Calculated properties

## Ga3PAs2 (Imm2), (0 1 0) surface, 5.9 Å film
DFT-LDA results
surface energy: 0.87 J/m²

## MnSb (P63/mmc), (11-20) surface, 6.0 Å film
r2SCAN meta-GGA results
remark: doubtful: it includes the strain energy of another functional's geometry
surface energy: 0.94 J/m²

## ZnGeN2 (P21/c), (0 1 0) surface, 9.6 Å film
DFT (PBEsol) results
surface energy: 1.44 J/m²

## Zr2AlN MAX phase, (10-10) surface, 8.4 Å film
DFT (PBEsol) results
surface energy: 2.33 J/m²

## GaIn3As4 (R3m), (11-20) surface, 4.3 Å film
MACE-MPA-0 (machine-learned potential) results
surface energy: 0.41 J/m²

## W (Im-3m), (111) surface, 6.4 Å film
r2SCAN meta-GGA results
surface energy: 3.98 J/m²
observed: W (Im-3m): mean surface energy 2.8 J/m² (crystal-vapor)

## HfZr (P-6m2), (11-20) surface, 7.9 Å film
DFT (PBE) results
remark: doubtful: it includes the strain energy of another functional's geometry
surface energy: 1.89 J/m²

## ZnO (P42/mnm), (100) surface, 8.4 Å film
PET-OMAD-S (machine-learned potential) results
surface energy: 0.65 J/m²

## zinc-blende InP (F-43m), (110) surface, 10.5 Å film
CHGNet 0.3.0 (machine-learned potential) results
surface energy: 0.20 J/m²
observed: surface energy 0.86 J/m² (single crystal, (110) face, indentation bend fracture)

## TiTaSi2 (P-6m2), (0 1 0) surface, 4.4 Å film
DFT (PBEsol) results
surface energy: 2.10 J/m²

## zinc-blende FeN (F-43m), (1 1 0) surface, 10.5 Å film
DFT (PBE) results
surface energy: 1.45 J/m²

## 3C-Ag, (1 1 1) surface, 7.2 Å film
r2SCAN meta-GGA results
remark: doubtful: it includes the strain energy of another functional's geometry
surface energy: 0.94 J/m²
observed: Ag (Fm-3m): mean surface energy 1.14 J/m² (crystal-vapor)

## SrCdAlSi2 (P3m1), (11-20) surface, 6.5 Å film
DFT (PBE) results
surface energy: 0.66 J/m²

## Ga3N2As (I-4m2), (100) surface, 3.5 Å film
DFT (PBE) results
surface energy: 0.40 J/m²

## Sr2Pt2Cd (Immm), (100) surface, 9.1 Å film
DFT-LDA results
remark: doubtful: it includes the strain energy of another functional's geometry
surface energy: 0.94 J/m²

## Al5PAs3Sb (R3m), (11-20) surface, 8.2 Å film
LAK results
remark: doubtful: it includes the strain energy of another functional's geometry
surface energy: 0.77 J/m²

## Ac (Fm-3m), (1 1 0) surface, 11.7 Å film
DFT (PBEsol) results
surface energy: 0.77 J/m²

## BaCdPF (P4/nmm), (1 0 0) surface, 10.9 Å film
MACE-MPA-0 (machine-learned potential) results
surface energy: 0.61 J/m²

## Ni2SeS (P-6m2), (11-20) surface, 3.6 Å film
DFT-LDA results
remark: doubtful: it includes the strain energy of another functional's geometry
surface energy: 0.45 J/m²

## Ni2B (I4/mcm), (1 0 1) surface, 6.4 Å film
PET-OMat-S (machine-learned potential) results
surface energy: 2.27 J/m²

## ScNbC2 (R-3m), (11-20) surface, 9.6 Å film
r2SCAN meta-GGA results
surface energy: 3.03 J/m²

## In2AlAs3 (I-4m2), (1 0 0) surface, 6.3 Å film
r2SCAN meta-GGA results
surface energy: 0.70 J/m²

## CaC2-I, (1 1 0) surface, 16.2 Å film
DFT (PBEsol) results
surface energy: 0.43 J/m²

## Na2AgIn3S6 (C2/m), (0 1 0) surface, 17.0 Å film
r2SCAN meta-GGA results
surface energy: 0.57 J/m²

## AlB2N3 (Imm2), (100) surface, 6.8 Å film
DFT (PBE) results
surface energy: 1.69 J/m²

## Mg5CdO6 (C2/m), (1 0 0) surface, 9.2 Å film
MACE-MPA-0+D3(BJ) (machine-learned potential) results
surface energy: 2.58 J/m²

## Ta2NbWMo2 (Cmm2), (0 1 0) surface, 6.9 Å film
DFT (PBEsol) results
surface energy: 2.95 J/m²

## cubic GaAs, (1 1 0) surface, 16.1 Å film
DFT (PBEsol) results
surface energy: 0.69 J/m²
observed: surface energy 0.86 J/m² (zinc-blende, (110) face)

## TiNbCu2 (P4mm), (1 1 0) surface, 6.6 Å film
DFT (PBEsol) results
surface energy: 2.19 J/m²

## LuGa3 (Pm-3m), (1 1 1) surface, 7.2 Å film
r2SCAN meta-GGA results
surface energy: 1.06 J/m²

## SnSi2CGe2 (Imm2), (1 0 0) surface, 5.4 Å film
DFT (PBEsol) results
surface energy: 0.75 J/m²

## rock-salt CaTe (Fm-3m), (110) surface, 4.5 Å film
DFT-LDA results
surface energy: 0.65 J/m²